Computed values

r2SCAN run on HfOsAs (P-62m) finished: bulk modulus B_0 = 224 GPa
r2SCAN run on LuZrCo4B4 (P4/mmm) finished: bulk modulus B_0 = 180 GPa